[LAK on r2SCAN geometries] amorphous InGaZnO4, O atom (bonded to 2 In and 1 Ga; 3.24 Å from the defect) at an O vacancy (charge +2; the missing O was bonded to 2 In and 1 Ga; nearest metals In at 2.3 Å, Ga at 2.9 Å, In at 3.0 Å, Ga at 3.7 Å and Ga at 3.8 Å) (remark: such values missed their lab check; a learned potential made the glass): ¹⁷O QCC (C_Q) = 4.01 MHz